DFT results

polar orthorhombic (Pca21) Hf0.5Zr0.5O2 with Ca on 3.12% of the cation sites and compensating vacancies on 1.56% of the O sites, (001) film at +3% biaxial strain, one quasi-random Zr16Hf15CaO63 cell, uniform polarization reversal with oxygen crossing the cation planes, through Pbcm by r2SCAN+rVV10 → V/N<sub>cation</sub> at the transition state 33.85 Å3, calculated band gap (at the transition state) 3.30 eV